Calculated properties

Crystal	System	Theory	Remark	Nuclear quadrupole coupling constant C_Q of ¹⁷O [MHz]	Asymmetry parameter η of the electric field gradient tensor
a-InGaZnO₄ at a low density of 5.53 g/cm³	O atom (bonded to 2 In and 1 Zn; 2.99 Å from the defect) at an O vacancy holding two H (charge 0; as two H on metals; the missing O was bonded to 1 In and 2 Ga; nearest metals Ga at 1.6 Å, In at 2.2 Å, Ga at 2.5 Å, Zn at 2.9 Å and Ga at 3.6 Å)	r2SCAN	such values missed their lab check; a learned potential made the glass	5.82	0.30